{"compound": "MgIr2Ga", "space_group": "P4/mmm", "system": "+1.5% equibiaxial strain in (100), other strain components zero", "method": "DFT-r2SCAN", "mean distance to the closest neighbouring atom [Å]": 2.646, "shortest Mg–X distance (X in the first shell) [Å]": 2.646, "longest Mg–neighbour distance in the first coordination sphere [Å]": 2.672}